With r2SCAN+rVV10, we obtain for Au1 Bi1 S1 Se1 in R3m a convex hull distance ΔE$_{hull}$ of 126 meV atom⁻¹, an atomisation energy per atom of 3.21 eV/atom, a mass per unit volume of 7.21 g/cm3 and an E$_{form}$ (SOC) of -0.088 eV/atom.

With DFT-r2SCAN, we obtain for Fe3 Hf2 Ti1 in P4/mmm a lightness (L*) of 77, an a* coordinate in CIELAB color space of -1, a CIELAB yellow-blue coordinate b* of -3 and a CIELAB chroma of 3.

With DFT-r2SCAN, we obtain for Ba2 Ir2 Sn3 Zn1 in Cm a bulk modulus K of 61 GPa.

Calculations on Cd2 Cs2 Mg1 Te4 in C2/m with r2SCAN+rVV10 yield a n(Te 5p) per atom summed over filled states of 5.2 and a barycentre of the filled part of the Te 5p band referenced to the valence band edge E$_{v}$ of -1.64 eV.